BaPdZnSi₂ in I-4m2 was studied in DFT (r2SCAN), where its absorption of a small sphere in water (400 to 700 nm) equals 16 μm²/μm³ and its absorption of a small sphere in water (700 to 1350 nm) equals 10 μm²/μm³.
Pd₆AuZn in C2/m was studied in DFT (r2SCAN), where its absorption of a small sphere in water (400 to 700 nm) equals 18 μm²/μm³ and its absorption of a small sphere in water (700 to 1350 nm) equals 3.9 μm²/μm³.
Sr2RuRh3Si4 in P-4m2 was studied in DFT (r2SCAN), where its absorption of a small sphere in water (400 to 700 nm) equals 17 μm²/μm³ and its absorption of a small sphere in water (700 to 1350 nm) equals 8.3 μm²/μm³.
Within DFT (r2SCAN), Y₂Ag₂Si₃ in Cmcm is found to have an absorption of a small sphere in water (400 to 700 nm) of 13 μm²/μm³ and an absorption of a small sphere in water (700 to 1350 nm) of 5.1 μm²/μm³.
TaNb5Mo4 in P4/mmm was studied in DFT (r2SCAN), where its absorption of a small sphere in water (400 to 700 nm) equals 12 μm²/μm³ and its absorption of a small sphere in water (700 to 1350 nm) equals 4.0 μm²/μm³.
Y₂RhIrSi₄ in Amm2 was studied in DFT (r2SCAN), where its absorption of a small sphere in water (400 to 700 nm) equals 21 μm²/μm³ and its absorption of a small sphere in water (700 to 1350 nm) equals 6.9 μm²/μm³.
Within DFT (r2SCAN), MgCu2Al5 in Immm is found to have an absorption of a small sphere in water (400 to 700 nm) of 6.3 μm²/μm³ and an absorption of a small sphere in water (700 to 1350 nm) of 2.2 μm²/μm³.
Within DFT (r2SCAN), K₂PaTe₃O₁₂ in R-3m is found to have an absorption of a small sphere in water (400 to 700 nm) of 3.2 μm²/μm³ and an absorption of a small sphere in water (700 to 1350 nm) of 8.2 μm²/μm³.
Within DFT (r2SCAN), Nb₄GaSi in P4/mcc is found to have an absorption of a small sphere in water (400 to 700 nm) of 12 μm²/μm³ and an absorption of a small sphere in water (700 to 1350 nm) of 4.1 μm²/μm³.
Y2Pt4In3Si in P-4m2 was studied in DFT (r2SCAN), where its absorption of a small sphere in water (400 to 700 nm) equals 20 μm²/μm³ and its absorption of a small sphere in water (700 to 1350 nm) equals 5.6 μm²/μm³.
Within DFT (r2SCAN), MnAu₇ in I4/mmm is found to have an absorption of a small sphere in water (400 to 700 nm) of 25 μm²/μm³ and an absorption of a small sphere in water (700 to 1350 nm) of 3.1 μm²/μm³.
Sr5Au4Ge in P4/mmm was studied in DFT (r2SCAN), where its absorption of a small sphere in water (400 to 700 nm) equals 37 μm²/μm³ and its absorption of a small sphere in water (700 to 1350 nm) equals 6.7 μm²/μm³.
Within DFT (r2SCAN), HfTiAuN in Cmcm is found to have an absorption of a small sphere in water (400 to 700 nm) of 15 μm²/μm³ and an absorption of a small sphere in water (700 to 1350 nm) of 4.7 μm²/μm³.
Within DFT (r2SCAN), Y₃Pd₂In in P4/mmm is found to have an absorption of a small sphere in water (400 to 700 nm) of 22 μm²/μm³ and an absorption of a small sphere in water (700 to 1350 nm) of 8.2 μm²/μm³.
YZn₄ in I4/mmm was studied in DFT (r2SCAN), where its absorption of a small sphere in water (400 to 700 nm) equals 11 μm²/μm³ and its absorption of a small sphere in water (700 to 1350 nm) equals 4.1 μm²/μm³.
Sc₂ZrRh in P4/mmm was studied in DFT (r2SCAN), where its absorption of a small sphere in water (400 to 700 nm) equals 19 μm²/μm³ and its absorption of a small sphere in water (700 to 1350 nm) equals 6.2 μm²/μm³.
Within DFT (r2SCAN), NiSi4P4 in P1 is found to have an absorption of a small sphere in water (400 to 700 nm) of 6.4 μm²/μm³ and an absorption of a small sphere in water (700 to 1350 nm) of 2.3 μm²/μm³.
Within DFT (r2SCAN), La₅RuGa₂ in Pbam is found to have an absorption of a small sphere in water (400 to 700 nm) of 16 μm²/μm³ and an absorption of a small sphere in water (700 to 1350 nm) of 5.1 μm²/μm³.
Within DFT (r2SCAN), Y₂Pt₈B in Amm2 is found to have an absorption of a small sphere in water (400 to 700 nm) of 15 μm²/μm³ and an absorption of a small sphere in water (700 to 1350 nm) of 3.7 μm²/μm³.
Y₄GeSbTe₂ in P2/m was studied in r²SCAN+rVV10, where its absorption of a small sphere in water (400 to 700 nm) equals 13 μm²/μm³ and its absorption of a small sphere in water (700 to 1350 nm) equals 4.7 μm²/μm³.
Within DFT (r2SCAN), Ca₂AgGa₅ in Cmcm is found to have an absorption of a small sphere in water (400 to 700 nm) of 12 μm²/μm³ and an absorption of a small sphere in water (700 to 1350 nm) of 4.2 μm²/μm³.
Within DFT (r2SCAN), CaCuGe₃ in I4mm is found to have an absorption of a small sphere in water (400 to 700 nm) of 11 μm²/μm³ and an absorption of a small sphere in water (700 to 1350 nm) of 3.5 μm²/μm³.
Within r²SCAN+rVV10, La₆Ge₂AsSe₃ in C2/m is found to have an absorption of a small sphere in water (400 to 700 nm) of 13 μm²/μm³ and an absorption of a small sphere in water (700 to 1350 nm) of 7.1 μm²/μm³.
CaYMgAl in P4mm was studied in DFT (r2SCAN), where its absorption of a small sphere in water (400 to 700 nm) equals 20 μm²/μm³ and its absorption of a small sphere in water (700 to 1350 nm) equals 5.9 μm²/μm³.